Calculated properties

gaseous ClF3⁺, doublet, cation of: chlorine trifluoride by ωB97X-D3(BJ) → shortest Cl-F distance (center to ligand) 1.541 Å, longest Cl-F distance (center to ligand) 1.600 Å, smallest F-Cl-F angle 91 degrees, largest F-Cl-F angle 154 degrees